Calculated properties

Q: What does r2SCAN+rVV10 give for CdI (space group P3̄m1, trigonal)?
A: The energy above hull is 57 meV/atom, the cohesive energy is 1.87 eV/atom, the density is 5.36 g/cm³ and the formation energy with spin-orbit coupling is -0.463 eV/atom.

Q: What does DFT-r2SCAN give for a neutral Nb vacancy defect in Nb₃Ga₂ (space group P4/mbm, tetragonal) (site 4h at 0.18 0.68 0.5, Nb-rich)?
A: The unrelaxed formation energy is 3.91 eV and the change of net moment is 0.0 μB.

Q: What does r2SCAN with HSE06 band edges give for Ba on Cs's site in CsOH·2H2O (space group Pca21) (site 4a at 0.15 0.4 0.39) (remark: further charges may be stable)?
A: The unpaired electrons (charge +1) is 0.00 and the unpaired electrons (charge 0) is 1.

Task: estimate the DFT-r2SCAN result for Ca₂Mg₂As₃(010) surface (space group C2/m, monoclinic) (Ca₂Mg₂As₃-terminated, with Ca₂Mg₂As₃ beneath, from the bulk band edges).
Answer: ionization energy 4.07 eV